First-principles data

Calculations on the neutral S vacancy (site 1 of 2) in In1 S4 Zr2 in P2/m (28-atom simulation cell) with PBEsol yield an electronic DOS in a window of about ±0.4 eV centered on the Fermi energy of 0.392 states/eV per atom.
With PBEsol, we obtain for a (110) surface slab of In2 Mg1 Sr3 (roughly 9 angstroms thick) a lattice parameter a of 5.742 Å, a b-axis length of 12.03 Å, a mean nearest-neighbour distance of 3.427 Å and a thickness t measured between outermost atomic centres of 5.807 Å.